Simulation summary

According to DFT-LDA, Mn3GaVSe8 (space group R3m) (+1% (0001) biaxial strain) has a total magnetic moment per atom of 0.4 μB per atom. At the r2SCAN meta-GGA level, Y2Mo2O7 (space group Fd-3m) (+1.6% uniaxial strain along [001], other dimensions held) shows a total magnetic moment per atom of 0.4 μB per atom. According to MS-B86bl, K2MnGeF6 (space group R-3) (+2% (0001) biaxial strain) has a total magnetic moment per atom of 0.5 μB per atom. At the r2SCAN meta-GGA level, MoCo2Pt (space group I4/mmm) shows a total magnetic moment per atom of 0.4 μB per atom. According to r2SCAN+rVV10, WCr2PtC (space group P4/mmm) has a total magnetic moment per atom of 0.0 μB per atom. At the HSE06 hybrid DFT level, Ag3MnF7 (space group Cm) shows a total magnetic moment per atom of 0.3 μB per atom. According to HSE03, MnZnGa4O8 (space group F-43m) (+2% (111) biaxial strain) has a total magnetic moment per atom of 0.4 μB per atom. According to GGA-PBEsol, FeAl (space group Pm-3m) (+2% uniaxial strain along [110], other dimensions held) has a total magnetic moment per atom of 0.4 μB per atom.